DFT results

Formula & System & Method & Remark & Result \\
\hline
HCOOH* + F* → HCOO* + HF* on Mo(110) predosed to 10.7 F per nm² & 1.12 nm² cell & rev-vdW-DF2 & the layer has a lower arrangement that the search missed; the layer rearranges into a higher form than its reference, and a lower one may exist & oxygen-hydrogen distance in the activated complex (bond being broken) 1.17 Å; d(H–F) at the transition state for the incipient bond 1.21 Å; imaginary frequency of the transition state (magnitude, rigid slab) 308 cm^-1; net Bader charge of the adsorbate at the transition state -1.20 e; ZPE correction to Ea,fwd -0.09 eV \\
the reaction hfac* + H2O2* → Hhfac* + OOH* on Ir(111) & Hhfac: hexafluoroacetylacetone (enol), hfac: hexafluoroacetylacetonate & rev-vdW-DF2 & - & oxygen-hydrogen distance in the activated complex (bond being broken) 1.25 Å; d(O–H) at the transition state for the incipient bond 1.22 Å; imaginary frequency of the transition state (magnitude, rigid slab) 781 cm^-1; net Bader charge of the adsorbate at the transition state -0.92 e; ZPE correction to Ea,fwd -0.07 eV \\
the reaction OH* → H* + O* on Ru(10-15) precovered with 8.9 O per nm² & 1.35 nm² cell & rev-vdW-DF2 & the barrier may be too high, as the path starts above the reactants' lowest state; the layer rearranges into a higher form than its reference, and a lower one may exist; the search may have missed a lower arrangement of the layer & oxygen-hydrogen distance in the activated complex (bond being broken) 1.38 Å; imaginary frequency of the transition state (magnitude, rigid slab) 1311 cm^-1; net Bader charge of the adsorbate at the transition state -0.67 e; ZPE correction to Ea,fwd -0.20 eV \\